DFT results

Mo-decorated Σ7 (21-30)[0001] STGB of HCP Ru, areal solute density 1.64 atoms/nm² / RPBE (remark: the same calculation in r2SCAN missed its lab check) / ΔE_seg of the lowest-energy segregation site vs. the most stable bulk Ru site (negative = favourable): -0.36 eV